formula, space group, case, functional, result
tetragonal scandium disilicide, I4/mmm, -, r2SCAN meta-GGA, E_f -0.24 eV/atom
CoZr4N5, I4/m, spins alternating (101) planes, DFT (PBEsol), atomic volume 11.4 Å³ per atom